Compound, Space group, Case, Functional, Remark, Result
D022 VPd₃, -, "Fe_V defect, 1/8 substitution", PBEsol, doubtful, total magnetic moment per cell 3.572 μ_B
InCrGaF₆, C2, "Inᵢ⁰ defect, 27-atom simulation cell", r2SCAN+rVV10, -, total magnetic moment per cell 11 μ_B; highest spin moment of any atom 3.240 μ_B
YBiCl₆, C2, "Se_Cl defect (site 2 of 3), 1/24 substitution", r2SCAN, -, total magnetic moment per cell 1 μ_B; highest spin moment of any atom 0.706 μ_B
CoCrFeO₄, Imma, "Co_Cr⁰ defect, 28-atom simulation cell", HISS, not the ground state, total magnetic moment per cell 45 μ_B; highest spin moment of any atom 4.104 μ_B
MgVO₃, Cmcm, "As_V defect, 1/6 substitution", PBEsol, -, total magnetic moment per cell 4 μ_B; highest spin moment of any atom 0.755 μ_B
Sc2MnTeO8, Cmmm, "neutral Mn-on-Sc antisite, 24-atom cell", mBJ, -, total magnetic moment per cell 10 μ_B; highest spin moment of any atom 3.496 μ_B
wolframite indium niobate, -, "Ga_Nb defect, 1/4 substitution", r2SCAN+D3(BJ)-ATM, -, total magnetic moment per cell 2 μ_B; highest spin moment of any atom 0.763 μ_B
InAl4As3Sb2, Cm, "neutral In-on-As antisite (site 2 of 3), 30-atom cell", r2SCAN, "doubtful: the moment doesn't fit the electron count, so bands are partly filled on this k-mesh", total magnetic moment per cell 0.999 μ_B; highest spin moment of any atom 0.123 μ_B
ferroelectric lithium niobate, R3c, "Te_Nb defect, Te doping level: 25%", WC, doubtful, total magnetic moment per cell 0.104 μ_B; highest spin moment of any atom 0.017 μ_B
W₂MoS₅Te, P3m1, "v_Mo⁰ defect, 36-atom simulation cell", optB86b-vdW, "doubtful: the moment doesn't fit the electron count, so bands are partly filled on this k-mesh", total magnetic moment per cell 1.637 μ_B; highest spin moment of any atom 0.237 μ_B
Sc₆MoO₁₂, R3̄, "Mn_Sc defect, 1/18 substitution", PBEsol, -, total magnetic moment per cell 4 μ_B; highest spin moment of any atom 3.217 μ_B
strontium zirconate, C2/m, "Zrᵢ⁰ defect, 40-atom simulation cell", r2SCAN, "doubtful: the moment doesn't fit the electron count, so bands are partly filled on this k-mesh", total magnetic moment per cell 1.19 μ_B; highest spin moment of any atom 0.496 μ_B